Simulation summary

formula  space group  system  theory  remark  room-temperature resistivity [μΩ-cm]  measured
rock-salt LuS  Fm-3m, No. 225  biaxially strained by -0.75% in the (001) plane  GGA-PBEsol  -  19.3  -
hexagonal TiB2  -  -  GGA-PBEsol  -  6.4  resistivity 9 μΩ cm (298 K, probably sintered sample)
InTe-II  -  -3% biaxial (111) strain at constant perpendicular cell length  GGA-PBEsol  -  13.0  -
Hf-Pd compound Hf2Pd  I4/mmm, No. 139  biaxially strained by +1% in the (001) plane  GGA-PBEsol  -  15.3  -
titanium niobium boride (TiNbB)  P3m1, No. 156  -  GGA-PBEsol  -  35.5  -
Cu  -  -  r²SCAN  -  1.7  resistivity 1.72 μΩ cm (OFHC copper)
Be  P63/mmc, No. 194  biaxially strained by +0.75% in the (10-10) plane  GGA-PBEsol  -  3.7  unstrained Be (hexagonal, P63/mmc): resistivity 4 μΩ cm
B2 MgAg  Pm-3m, No. 221  -  GGA-PBEsol  -  3.8  resistivity 4.873 μΩ cm
hafnium zirconium titanium nitride (HfZr2TiN4)  P4/mmm, No. 123  -  GGA-PBEsol  -  17.0  -
Cu2MoRu  P4/mmm  -  GGA-PBEsol  -  16.0  -
titanium tungsten carbide (TiWC)  I-4m2, No. 119  -  GGA-PBEsol  -  45.1  -
HfNb2CN2  P-3m1, No. 164  -  GGA-PBEsol  -  42.1  -
Au-Pd-In compound AuPd2In  P3m1, No. 156  -  GGA-PBEsol  -  11.5  -
Li-In compound Li3In2  R-3m, No. 166  strained +4.5% in shear between [1-100] and [0001]  r²SCAN  -  12.2  -
Y-Au-Sn compound YAuSn  P63mc, No. 186  at the lattice parameters of YAuGe  GGA-PBEsol  doubtful  40.2  -
Ta-W-Nb compound TaWNb2  Fm-3m, No. 225  at the lattice parameters of TaWMo2  GGA-PBEsol  -  7.0  -